First-principles data

According to r²SCAN, La2TaO4Cl3 (Pmmn) has a mean atomic volume of 18.7 Å³/atom.